Simulation summary

| compound | system | functional | remark | ΔE_el of the In–As bond-breaking transition state TS3 vs. separated reactants [kJ/mol] | ΔE_elec of the product complex vs. separated reactants [kJ/mol] |
|---|---|---|---|---|---|
| aqueous-phase scission of the indium–arsenic bond in In(OH)2(H2O)-AsH2 (a molecular model for InAs) by H2SO4 | 1 M pre-complexed etchant, +3 explicit H2O, new metal-ligand bond forms first | ωB97M-V/SMD//B3LYP-D4 | this method missed its lab check; includes the metal's uptake of water; the metal may hold too few waters | -97.8 | -123.3 |